With r2SCAN+rVV10, we obtain for the perovskite polymorph of LaLuO3 (epitaxial (001) film, -3% in-plane biaxial strain, P21/m symmetry) (remark: not checked against measurements) a ⟨La–X⟩ bond length of 2.468 Å, a shortest La bond length of 2.337 Å, an effective number of neighbours coordinating lanthanum of 6, a Δr_max(La) from the ideal site of 0.31 Å, a ⟨Lu–X⟩ bond length of 2.162 Å and a shortest Lu bond length of 2.126 Å.
Calculations on perovskite SrTiO3 with 2 Sr replaced by La and 2 Ti by Al in a supercell of 8 formula units (one quasi-random cell, stress-free, space group Amm2) with r2SCAN+rVV10 (remark: not checked against measurements) yield a ⟨La–X⟩ bond length of 2.647 Å, a shortest La bond length of 2.503 Å, an effective number of neighbours coordinating lanthanum of 10.8, a Δr_max(La) from the ideal site of 0.14 Å, a ⟨Sr–X⟩ bond length of 2.712 Å and a shortest Sr bond length of 2.563 Å.
With r2SCAN+rVV10, we obtain for a rutile cell of 8 TiO2 formula units in which 1 La and 1 P occupy Ti sites (most stable of the configurations tested, unstressed, P1 space group) (remark: not checked against measurements; the rutile cell is partly reconstructed) a ⟨La–X⟩ bond length of 2.494 Å, a shortest La bond length of 2.328 Å, an effective number of neighbours coordinating lanthanum of 6.8, a Δr_max(La) from the ideal site of 1.28 Å, a ⟨Ti–X⟩ bond length of 1.902 Å and a shortest Ti bond length of 1.749 Å.
With r2SCAN+rVV10, we obtain for the perovskite polymorph of LaYbO3 (SG Pnma, stress = 0) (remark: not checked against measurements) a ⟨La–X⟩ bond length of 2.479 Å, a shortest La bond length of 2.365 Å, an effective number of neighbours coordinating lanthanum of 5.7, a Δr_max(La) from the ideal site of 0.30 Å, a ⟨Yb–X⟩ bond length of 2.202 Å and a shortest Yb bond length of 2.189 Å.